Computed values

[r2SCAN+U] Cr2MoO6 (space group P321, #150): net magnetic moment = 0.67 μB/atom
[DFT (r2SCAN)] NaBiS2 (space group C2/c, #15): density = 5.07 g/cm³, energy above competing phases = 20 meV/atom
[hybrid DFT (HSE06)] FeSi-type OsSi (space group P213): calculated least direct gap = 1.19 eV; vs lab value: band gap 0.34 eV (direct)
[hybrid DFT (HSE06)] Sr3ONF (space group Pnma, #62): calculated least direct gap = 2.92 eV, calculated band gap with spin-orbit coupling = 2.92 eV, density = 4.73 g/cm³, energy above competing phases = 12 meV/atom
[DFT (r2SCAN)] BaTm2O4 (space group Pnma, #62) (remark: 4f moments left out): net magnetic moment = 0.00 μB/atom
[r2SCAN+rVV10] Ac2OsN3 (space group Immm, #71): shear modulus = 76 GPa, Young's modulus = 197 GPa
[DFT (r2SCAN)] ThNbGe (space group P4/nmm, #129), (001)-oriented surface: surface energy = 1.10 J/m2
[r2SCAN+rVV10] Cs5Th4Ir12Si8B4 (space group Cmmm, #65): formation energy = -0.75 eV/atom
[hybrid DFT (HSE06)] CsNdTeSe (space group R3m) (remark: 4f levels left out): calculated band gap = 2.06 eV
[DFT (r2SCAN)] Sr2Au2O7 (space group Imma, #74): bulk modulus = 140 GPa
[hybrid DFT (HSE06)] half-Heusler HfPtSn: calculated least direct gap = 2.47 eV, calculated band gap with spin-orbit coupling = 1.14 eV
[r2SCAN+rVV10] LaRh2As (space group Cmcm, #63): net magnetic moment = 0.00 μB/atom
[r2SCAN+rVV10] CaBiSbO6 (space group P312, #149): net magnetic moment = 0.00 μB/atom
[DFT (r2SCAN)] Ce2ZrO6 (space group P-3m1): net magnetic moment = 0.00 μB/atom
[r2SCAN+rVV10] Co2Al3Te8 (space group P-3m1, #164): exfoliation energy = 19.5 meV/Å²
[rev-vdW-DF2] BO (space group R-3m, #166): volume = 12.8 Å³/atom
[DFT (r2SCAN)] Y2Ru3Si3 (space group Pmmn): elongation of the equilibrium shape = 1.01, flatness of the equilibrium shape = 1.14, share of the equilibrium shape on its main form of face = 38 %, mean surface energy of the equilibrium shape = 1.68 J/m², formation energy of a 5 nm particle = -0.550 eV per atom, sphericity of the equilibrium shape = 0.95
[DFT (r2SCAN)] FeCo8 (space group P-31m, #162): volume = 10.9 Å³/atom
[r2SCAN+U] spinel ZnCr2O4: density = 5.36 g/cm³, energy above competing phases = -66 meV/atom; vs lab value: density 5290 kg/m³
[r2SCAN+rVV10] Y4Ag2Sb (space group I-42d), (101) surface: surface energy = 1.09 J/m2
[r2SCAN+rVV10] SrCu2TiS4 (space group P2221, #17), (001)-oriented surface: semilocal ionisation energy = 3.07 eV, semilocal electron affinity = 1.58 eV
[DFT (r2SCAN)] SrLaSc3RuSn2 (space group P4mm, #99): shear modulus = 37 GPa, Young's modulus = 93 GPa
[hybrid DFT (HSE06)] CsGdZnSe3 (space group Cmcm, #63): calculated band gap = 3.04 eV
[r2SCAN+U+rVV10] Mn2O2(TeO3) (space group P-1, #2): shear modulus = 29 GPa, Young's modulus = 75 GPa
[DFT (r2SCAN)] O-form P2O5, (110)-oriented surface: surface energy = 0.94 J/m2
[hybrid DFT (HSE06)] K2HfO2(O2) (space group C2/c, #15): calculated least direct gap = 5.47 eV, calculated band gap with spin-orbit coupling = 5.43 eV
[the study of a defect (r2SCAN, against HSE06's band edges)] half-Heusler TiIrSb (space group F-43m), interstitial H: defect's formation energy in mid-gap, under the growth that favours it = 1.71 eV, formation energy of interstitial H⁺ at the valence-band top = 0.86 eV
[DFT (r2SCAN)] KGd2H2S2 (space group I4/mmm): density = 5.35 g/cm³, energy above competing phases = 98 meV/atom, cohesive energy = 4.23 eV/atom, states at Fermi level = 0.29 per eV per atom
[an optimally tuned hybrid (PBE-based, with a spin-orbit correction)] PtGe3O8 (space group C2/c, #15): calculated excess of the least direct gap over the band gap, by the optimally tuned hybrid = 0.11 eV
[DFT (r2SCAN)] NaBiHf2O6 (space group R3, #146): net magnetic moment = 0.00 μB/atom
[r2SCAN+rVV10] RaMgF4 (space group Cmcm): density = 6.20 g/cm³, energy above competing phases = 9 meV/atom, cohesive energy = 5.19 eV/atom
[r2SCANh] Mg8MoSn7Sb15Te (space group P1, #1): calculated band gap = 0.00 eV